First-principles data

We ran HSE06 on a film, in (100) orientation, of Zn2InAl2 (about 10 Å thick, orientation given in the ordered crystal's axes, with tin in place of the outermost indium) and found that its calculated VBM–CBM gap is 0.00 eV. When a gallium-on-germanium substitution (Ga(Ge)) in Sr2GeAsSb (P-1, no. 2) (on 1 of 6 sublattice sites) is calculated with PBEsol, the lattice constant a is 4.496 Å, the length of lattice vector b is 7.285 Å, the lattice parameter c is 9.716 Å, the mean nearest-neighbor distance dNN of the dopant site is 2.345 Å and the relative change in volume per atom is -0.012 %. We ran r2SCAN+rVV10 on the neutral strontium self-interstitial (Sr(i)) in SrCa2YSe4 (P2/m, no. 10) (32-atom host supercell, chemical potentials taken from the elemental phases) and found that its ΔEf is 4.38 eV. When CoPt (P4/nmm, no. 129) is calculated with MS1, the calculated VBM–CBM gap is 0.00 eV. Experiment gives CoPt (phase not stated) a band gap of 0 eV (metallic, no gap). We ran MACE-MPA-0 (machine-learned potential) on a (100) slab of ordered Y2Si0.5Ge0.5S (I-4m2, no. 119) (5.6-Å-thick slab) and found that its E_surf is 0.81 J/m². We ran PBEsol on a neutral argon interstitial (Ar(i)) in ordered Nb2In0.5Ga0.5C (P-6m2, no. 187) (32-atom host supercell, chemical potentials taken from the elemental phases) and found that its ΔEf is 6.93 eV. When ordered HfS1.5Se0.5 (Pm, no. 6) is calculated with HSE06+D3, the calculated min. direct gap is 1.714 eV and the directional harmonic mean hole mass ⟨1/mh*⟩⁻¹ is 0.341 mₑ. We ran PBEsol on V5GaGe2 (I4/mcm, no. 140) (remark: without LO-TO splitting) and found that its highest optical phonon frequency at Γ is 366 cm-1. We ran HSE06 on a (11-20) slab of ordered Hf0.5Ti1.5BiP (P3m1, no. 156) (9.2-Å-thick slab) and found that its density of electronic states g(E) within roughly 0.2 eV on either side of the Fermi level is 0.284 states/eV per atom. We ran PET-OMat-S (machine-learned potential) on Ti3Ni13 (P-6m2) and found that its VRH shear modulus G is 82.68 GPa, its Young's modulus (Voigt–Reuss–Hill average) is 217.2 GPa, its C11 is 312.5 GPa, its C12 is 147.2 GPa, its C13 is 120.9 GPa and its C33 is 348.2 GPa. We ran r2SCAN on Fe substituting for Ir in Nb3Ir (Pm-3n) (1 in 8) and found that its density of electronic states g(E) within roughly 0.4 eV on either side of the Fermi level is 0.683 states/eV per atom. When ordered K2PdTe1.5Se0.5 (Cm, no. 8) is calculated with r2SCAN, the calculated VBM–CBM gap is 1.09 eV.